Calculated properties

## CaSc2Pd4Ga [R-3m]
r²SCAN results
resistivity times mean free path along worst axis: 12.9 ×10⁻¹⁶ Ω m²